Within HSE06+D3(BJ), InAl₂Te₃ in No. 12 is found to have a calculated Eg of 1.58 eV.
Within r2SCAN+D3(BJ), AlS (aluminum monosulfide) in No. 194 (at 3 GPa) (remark: without LO-TO splitting) is found to have a top zone-centre optical mode of 523 cm⁻¹.